Computed values

## thallium mercury rhodium iodide TlHgRhI6 (P312)
revPBE0 results
calculated energy band gap: 2.52 eV